Compound & Symmetry & System & Method & Volume [Å³ per atom] \\
\hline
Mo$_{3}$N$_{5}$Ta$_{2}$ & No. 187 & - & HSE06 hybrid DFT & 10.2 \\
AlBN2 & Pc & +1% uniaxial strain along [001] & r²SCAN+rVV10 & 9.0 \\
ordered Si$_{0.5}$Ge$_{0.25}$Sn$_{0.25}$ & No. 8 & - & PET-OMAD-S (machine-learned potential) & 24.8 \\
LuMg$_{5}$Pd$_{3}$Zn$_{3}$ & No. 44 & - & HISS & 17.6 \\
AuC$_{2}$N$_{3}$ & No. 63 & -1.2% biaxial strain parallel to (001) & HSE06+D3 & 14.9 \\
AuCuRb$_{2}$S$_{2}$ & No. 12 & - & HSE06 hybrid DFT & 33.0 \\
TiNb2Si2 & P4/mbm & - & HSE06 hybrid DFT & 15.3 \\
ordered YSc$_{0.5}$In$_{0.5}$N$_{2}$ & No. 25 & - & revTPSS & 13.4 \\
ordered In$_{0.5}$Al$_{1.5}$Ru & No. 123 & - & OFR2 & 15.0 \\
ordered HgS$_{0.25}$Se$_{0.25}$Te$_{0.5}$ & No. 156 & - & DFT (PBEsol) & 30.7 \\
CdCu$_{2}$Hg$_{2}$Te$_{5}$ & No. 160 & - & r2SCAN meta-GGA & 30.8 \\
CsGeIO$_{6}$ & No. 149 & - & HSE06 hybrid DFT & 16.8 \\